We ran vdW-DF2 on InGa3P2As2 (P3m1) (at 4 GPa) and found that its calculated band gap is 0.00 eV.